Computed values

| crystal | symmetry | system | theory | remark | result |
|---|---|---|---|---|---|
| Nb2TiC3 | Immm | - | PBEsol | - | bulk modulus B0 304 GPa |
| CdY₂Ag | P4/mmm | under biaxial strain of +2.4% in the (001) plane | r²SCAN | - | a-axis lattice constant 3.752 angstrom; cell length c 7.248 angstrom; density ρ 6.479 g/cm³; avg. NN distance rNN 3.194 angstrom; shortest center-to-vertex distance in the Ag coordination polyhedron 3.175 angstrom; distance from Ag to its farthest first-shell neighbor 3.175 angstrom |
| Sn₂PbSi | C2 | - | LDA | - | electronic DOS in a window of about ±0.2 eV centered on the Fermi energy 0.043 states/eV per atom; shear modulus (VRH average) 29.84 GPa; E_Hill 74.73 GPa; ν (Hill average) 0.252; aggregate compressional wave velocity VP 3.711 km s⁻¹; transverse acoustic velocity vT in polycrystalline form 2.135 km s⁻¹ |
| PtSeSO₈ | Cm | under biaxial strain of -0.8% in the (010) plane | PET-OMat-S+D3(BJ) (machine-learned potential) | - | cell volume per atom 14.0 Å3/atom |
| Lu₂CuAu | Fm3̄m | - | r²SCAN | - | cell volume per atom 20.5 Å3/atom |
| TaNbAsP | Pc | - | SevenNet-l3i5 (machine-learned potential) | - | shear modulus (VRH average) 87.78 GPa; E_Hill 227.2 GPa; ν (Hill average) 0.294; aggregate compressional wave velocity VP 5.675 km s⁻¹; transverse acoustic velocity vT in polycrystalline form 3.064 km s⁻¹; ΘD (elastic) 397.1 K |
| Cd₆TeS₄Se | Cm | - | PBEsol | - | cell volume per atom 26.6 Å3/atom |
| KIF₆ | R3̄ | - | PBEsol | without LO-TO splitting | top zone-centre optical mode 559 1/cm |
| MgGa₂As₂O₇ | R32 | - | LDA | doubtful: it includes the strain energy of another functional's geometry | heat of formation -1.97 eV atom⁻¹ |
| Pt₄Ag₃ | I4/mmm | - | PET-OMat-S (machine-learned potential) | - | lowest zone-center optical phonon frequency (negative if imaginary) 35.69 1/cm |
| LaCu4In2 | I4/mmm | - | HSE06 | doubtful: it includes the strain energy of another functional's geometry | heat of formation -0.25 eV atom⁻¹ |
| W₃Zn₂CdIn₆ | Fmmm | - | PET-OMAD-S (machine-learned potential) | - | bulk modulus B0 136 GPa |